Calculated properties

formula	symmetry	theory	remark	result
SnSiO$_4$	C222$_1$	GGA-PBE	-	electron effective mass 0.58 mₑ
scandium aluminum nitride Sc$_4$AlN$_5$	C2/m	DFT-LDA	doubtful: the gap is so narrow that the bands may be crossed or inverted	calculated band-gap energy 0.1 eV